Simulation summary

DFT (r2SCAN) predicts that a neutral Cu vacancy (next to 6 Cu and 6 Si) in Cu3Si2 (R-3m) (35-atom cell) has a density of states within about 0.4 eV of the Fermi energy of 0.291 states/eV per atom. DFT (PBEsol) gives Sc4PdAu2Ga (R-3m) a density of states within about 0.4 eV of the Fermi energy of 0.744 states/eV per atom.